Compound; Space group; observed; Theory; Remark; Result
orthorhombic CuTiSi; No. 62; -; r2SCAN; -; average volume per atom 13.6 A^3/atom
CsCoSe2; Immm; -; r2SCAN+rVV10; -; formation energy per atom -0.75 eV/atom
Rb2HgZnF6; Fm-3m; -; an optimally tuned hybrid (PBE-based); -; "optimally tuned αSR 39.2 %; Wannier spread Ω of the orbital used for tuning 0.72 Å²"
tetragonal Cu6BaP2; No. 123; -; r2SCAN+rVV10; -; formation energy per atom -0.38 eV/atom
rhombohedral Cr2O3; No. 148; Cr2O3 (corundum, R-3c): ordered moment = 2.8 μB (for Cr, neutron diffraction); PBE+U; -; "largest atom-resolved magnetic moment 2.51 Bohr magnetons; Js 1.34 T; energy of the lowest non-ferromagnetic order relative to the ferromagnetic state 13 meV per magnetic atom"
CaCu5-type Cu5Y; -; -; r2SCAN; -; formation energy per atom -0.19 eV/atom
tetragonal FeCaK2O4; No. 82; -; r2SCAN+rVV10; -; formation energy per atom -2.02 eV/atom
rhombohedral LuOCl; No. 166; -; G₀W₀@r2SCAN (with r2SCAN's spin-orbit coupling added); -; "computed minimum direct band gap (G0W0+SOC) 7.15 eV; computed G0W0+SOC direct–fundamental gap difference 0.20 eV"
rhombohedral ZnBr2; No. 166; -; HSE06; -; computed min. direct gap 4.62 eV
VO; P3m1; -; r2SCAN+U+rVV10; -; magnetization M 0.00 μB/atom
YCl3; P63/m; -; HSE06; -; computed energy band gap 5.37 eV
tetragonal Gd4SbSe3; No. 139; -; r2SCAN+rVV10; the magnetic order is undecided; magnetization M 0.00 μB/atom
hexagonal HfK2S3; No. 193; -; r2SCAN+rVV10; -; first-stage gravimetric sulfur release capacity 9.1 %
tetragonal FeCsF4; No. 88; -; r2SCAN+U; -; "largest atom-resolved magnetic moment 3.88 Bohr magnetons; Js 0.00 T; energy of the lowest non-ferromagnetic order relative to the ferromagnetic state -1.1 meV per magnetic atom"
monoclinic SrSO4; No. 14; -; r2SCAN; -; magnetization M 0.00 μB/atom
monoclinic FeBiLaNaO6; No. 4; -; r2SCAN+U; -; formation energy per atom -2.08 eV/atom
rhombohedral AuTlI2; No. 166; -; HSE06; -; formation energy per atom -0.43 eV/atom
tetragonal Tl4Na2SCl4; No. 128; -; r2SCAN+rVV10; -; average volume per atom 26.8 A^3/atom
monoclinic SrB2O4; No. 15; -; PBE; -; computed energy band gap 4.95 eV
InNaGe2O6 pyroxene; -; -; r2SCAN; -; formation energy per atom -1.91 eV/atom
tetragonal BiBa4AsO; No. 107; -; the RPA on the volume (on PBEsol's orbitals); -; RPA equilibrium volume 35.02 A^3/atom
Yb2Si2O7; C2/m; -; the free ion's multiplets; -; effective magnetic moment of the free f ion at 300 K 4.5 Bohr magnetons
monoclinic Hf2N2Te; No. 15; -; r2SCAN; -; "ρ_calc 9.07 g/cc; E_compound − E_competing phases -44 meV per atom; cohesive energy (E_coh) 6.57 eV/atom"
BaAu2P4; Fddd; -; r2SCAN; -; formation energy per atom -0.58 eV/atom